DFT results

## orthorhombic CsSrI<sub>3</sub> (space group Cmcm, #63)
DFT (r2SCAN) results
cell volume per atom: 48.5 Å³/atom

## trigonal YZn<sub>3</sub>GaBi<sub>4</sub> (space group P-3, #147)
r2SCAN+rVV10 results
cell volume per atom: 25.7 Å³/atom